According to DFT (r2SCAN), the (103) surface plane of VCr₂ (#139) has a workfunction of 4.61 eV. At the DFT (r2SCAN) level, the (210) surface of ReCoP (Pnma) shows a workfunction of 4.66 eV. At the r²SCAN+rVV10 level, the (022̄1) surface plane of NiTe₃ (#164) (no spin) shows a workfunction of 5.02 eV. According to DFT (r2SCAN), the (001) surface plane of Li₅Au₆Al (#10) has a workfunction of 3.94 eV. According to DFT (r2SCAN), the (116) surface plane of ZrCo₂GaAl₄ (#139) has a workfunction of 4.21 eV. According to r²SCAN+rVV10, the (101) surface plane of YPdSb (#62) has a workfunction of 3.37 eV. At the DFT (r2SCAN) level, the (170) surface plane of TaNb₂B₄ (#71) shows a workfunction of 4.09 eV. According to DFT (r2SCAN), the (310) surface plane of spinel LiTi₂O₄ (#227) has a workfunction of 3.34 eV. At the DFT (r2SCAN) level, the (145̄0) surface plane of Y₆Pt₇Zn (#148) shows a workfunction of 3.51 eV. At the DFT (r2SCAN) level, the (211̄) surface plane of HfTi₄N (#15) shows a workfunction of 3.49 eV. According to DFT (r2SCAN), the (01-12) surface of Pd4CuAg (P-3m1) has a workfunction of 5.02 eV. At the DFT-PBEsol level, the (022̄1) surface plane of Zr₂VAl₃ (#166) shows a workfunction of 3.87 eV. According to DFT (r2SCAN), the (001) surface plane of Sc₂ZrN (#71) has a workfunction of 3.27 eV. At the DFT-PBEsol level, the (112) surface plane of SrCu₂Si₂ (#139) shows a workfunction of 3.93 eV. At the DFT (r2SCAN) level, the (001) surface plane of Ta₄Mo₂Ni₁₆Ge₇ (#139) (no spin) shows a workfunction of 4.90 eV. According to DFT (r2SCAN), the (010) surface of NiSbO4 (Cmmm) has a workfunction of 7.31 eV. At the DFT (r2SCAN) level, the (10-17) surface of ScHf4N5 (R-3m) shows a workfunction of 2.63 eV. At the DFT (r2SCAN) level, the (114) surface plane of LiMgCuAl (#119) shows a workfunction of 3.51 eV. At the DFT (r2SCAN) level, the (001) surface of MgCuZn (Imma) shows a workfunction of 4.06 eV. According to DFT (r2SCAN), the (111) surface plane of TiWAl₂ (#139) has a workfunction of 4.16 eV. According to r²SCAN+rVV10, the (023) surface of Ta2MoN5 (Cmcm) has a workfunction of 4.85 eV. At the DFT (r2SCAN) level, the (011̄2) surface plane of RaIr₂P₂ (#154) shows a workfunction of 3.47 eV. According to DFT (r2SCAN), the (0001) surface plane of Ti₉SnS₁₆ (#164) has a workfunction of 4.38 eV. At the DFT (r2SCAN) level, the (101̄4) surface plane of Sc₂TiC₂ (#164) shows a workfunction of 3.58 eV. At the r²SCAN+rVV10 level, the (10-1) surface of NiIrGe2 (P21/m) (no spin) shows a workfunction of 4.85 eV. According to r²SCAN+rVV10, the (151) surface plane of Pd₃Au₆Sn (#65) has a workfunction of 5.10 eV. At the DFT (r2SCAN) level, the (115̄) surface plane of Pt₂Zn (#10) shows a workfunction of 5.22 eV. At the r²SCAN+rVV10 level, the (211) surface of SnGe4 (I41/a) shows a workfunction of 4.52 eV. At the r²SCAN+rVV10 level, the (001) surface plane of PdAs₂ (#58) shows a workfunction of 5.08 eV. At the DFT (r2SCAN) level, the (100) surface plane of Zr₂Si₃ (#51) shows a workfunction of 3.99 eV. According to DFT (r2SCAN), the (112) surface plane of TbNiRhAs₂ (#129) (no spin) has a workfunction of 4.20 eV. At the DFT (r2SCAN) level, the (10-12) surface of MgTaAs2 (P63/mmc) shows a workfunction of 4.29 eV.